PBEsol+DMFT predicts that molybdenum substituting for copper in chalcopyrite copper indium telluride (site fraction 1/8) has a long-time d-shell moment in the paramagnet (maximum over sites) of 0.943 μB and a largest instantaneous d-shell moment m_inst of 1.901 μB.

optB88-vdW gives Ca3Pt2In3 [P-62m] a density of states within about 0.2 eV of the Fermi energy of 0.560 states/eV per atom.

r2SCAN predicts that nickel substituting for copper in 3R beta-CuCNS (site fraction 1/8) has a length of lattice vector a of 3.759 Å, a lattice parameter c of 16.39 Å, a mean shortest interatomic distance from the doping site of 1.856 Å and a relative change in volume per atom of -1.379 %.

HSE06 gives the (11-20) surface of CoNi3Cu2 [P3m1] (6.2 Å film) a work function of 4.1 eV.

r2SCAN gives Ta3GaN [Cmcm] an elastic Debye temperature θ_D of 372.4 K.

HSE06 gives rhenium substituting for tantalum in TaCo2Al [Fm-3m] (site fraction 1/8) a density of states within about 0.4 eV of the Fermi energy of 0.139 states/eV per atom, a spin polarisation near the Fermi level of 85.82 %, a net spin magnetic moment per cell of 18 μB and a maximum spin magnetic moment on a single atom of 1.464 μB.

AM05 gives the (100) surface of Zr2AuC [Cmcm] (8.1 Å film) (remark: doubtful: it includes the strain energy of another functional's geometry) a surface energy of 2.4 J/m^2.

vdW-DF2 predicts that copper substituting for zinc in BaCaZn [P4/nmm] (site fraction 1/8) has an energy of substitution of 0.3 eV.

r2SCAN+D4 gives bromine substituting for selenium in Cd3SeTe2 [Cc] (site fraction 1/6) a computed largest gap near E_F of 1.011 eV and a computed electronic gap between occupied and empty levels of 0.000 eV.

r2SCAN gives arsenic substituting for sulfur in CsAcS2 [R-3m] (site fraction 1/14) a computed largest gap near E_F of 1.519 eV and a computed electronic gap between occupied and empty levels of 0.498 eV.

r2SCAN+rVV10 predicts that TiW4(110) surface [I4/m] (film thickness 5.0 Å) has a work function of 4.2 eV.

r2SCAN predicts that Ca2Au3InAl2Ga2 [I2_12_12_1] has an atomic volume of 21 A^3/atom.

r2SCAN gives tetragonal yttrium niobate(101) surface (film thickness 14.0 Å) an average distance from each atom to its closest neighbor of 1.941 Å, a geometric slab thickness excluding atomic radii of 13.30 Å and a smallest interatomic separation of 1.832 Å.

r2SCAN0 predicts that a neutral vacancy on the lithium sublattice (next to 4 Li and 4 Mg) in Li2MgSi [F-43m] (64 atoms/cell) has a maximum spin magnetic moment on a single atom of 0.066 μB.

HSE06 gives beryllium substituting for gallium in GaBAs2 [I-42d] (site fraction 1/16) a computed largest gap near E_F of 1.477 eV and a computed electronic gap between occupied and empty levels of 0.000 eV.

HISS gives LaScAu4In2 [R-3m] a density of states within about 0.4 eV of the Fermi energy of 0.352 states/eV per atom.

optB88-vdW gives BaSrCuGe(11-20) surface [R3m] (film thickness 6.5 Å) a work function of 2.8 eV.

PET-OMat-S (machine-learned potential) predicts that MgZn2S2Se [Imm2] has a G_VRH of 25.23 GPa, a Young's modulus E in the Hill approximation of 66.29 GPa, a Voigt-Reuss-Hill Poisson ratio ν_VRH of 0.314, a longitudinal sound velocity v_l (polycrystalline) of 5.012 km/s, an isotropic aggregate V_S of 2.610 km/s and an elastic Debye temperature θ_D of 309.0 K.

HSEsol predicts that VNiGe [Pnma] has a density of states within about 0.4 eV of the Fermi energy of 0.512 states/eV per atom.

PET-MAD-S 1.6 (machine-learned potential) gives Hf4VC5 [I4/mmm] a wavenumber of the lowest-lying optical phonon at the Brillouin zone centre (negative if imaginary) of 82.52 cm⁻¹.

HSE06 gives gallium substituting for cadmium in Pb3CdSSe3 [P1] (site fraction 1/4) (remark: doubtful: the cells may differ in a second way, such as a distortion that only some of them made, so their differences needn't come from the stated change) a computed largest gap near E_F of 0.714 eV.

HISS predicts that ordered Sn0.5Ge0.5O2(001) surface [Pmmm] (film thickness 9.8 Å) has a conduction band minimum below the vacuum level of 5.0 eV.

PBEsol predicts that Ta2MoGa [P4/mmm] (remark: without LO-TO splitting) has a highest optical phonon frequency at Γ of 244 cm⁻¹.

PET-OMAD-S (machine-learned potential) predicts that ZrBi [P4/nmm] has a G_VRH of 38.39 GPa, a Young's modulus E in the Hill approximation of 100.3 GPa, a c11 of 116.0 GPa, a c12 of 83.22 GPa, a c13 of 58.05 GPa and a c33 of 147.6 GPa.